[r2SCAN] CaZr2TeO8 [Cmmm], at 600 K: lattice thermal conductivity along the a axis = 6.0 W m-1 K-1, κ_lat (b axis) = 4.3 W m-1 K-1, κ_lat (c axis) = 5.1 W m-1 K-1
[r2SCAN+rVV10] Ta2Se [P4/nmm, no. 129], at 300 K (remark: metallic, and in good metals electrons carry most of the heat; the lattice part leaves out scattering by electrons, so may be too high): electronic thermal conductivity at 300 K from the Wiedemann–Franz law (r2SCAN) = 5.2 W m-1 K-1, κL = 12 W m-1 K-1, phonon thermal conductivity of the isotopically pure crystal = 12 W m-1 K-1, phonon thermal conductivity κph in grains of size 100 nm = 8.1 W m-1 K-1, thermal diffusivity of the lattice = 5.7 mm²/s, volumetric heat capacity at constant volume = 2.10 MJ/(m³ K), anharmonic phonon line width in % of frequency (heat-capacity-weighted average) = 0.60